{"compound": "Na2O", "space_group": "Pn-3m", "system": "on the lattice of Ag2O", "method": "LDA", "effective mass of electrons [m₀]": 0.22}